DFT results

shorted MIM capacitor with a wurtzite Al₀.₆₇Sc₀.₃₃N(0001) dielectric and Pt(111) electrodes, 8 cation planes thick, ordered alloy with zigzag chains of the rarer cation, fcc Pt strained to fit the film, abrupt single-domain model, with 1/3 N removed and 1/3 O added for each outermost cation at its top interface, polarized away from the top interface, at the interface that the polarization points away from; r²SCAN+rVV10 (remark: not checked against measurements); surface density of contacts between the film's N and the electrode's Pt: 7.2 per nm²; shortest N(film)–Pt(electrode) distance: 2.11 Å; mean contact distance d(N_film–Pt_electrode): 2.11 Å; surface density of contacts between the film's Sc and the electrode's Pt: 14.5 per nm²; shortest Sc(film)–Pt(electrode) distance: 2.67 Å; mean contact distance d(Sc_film–Pt_electrode): 3.31 Å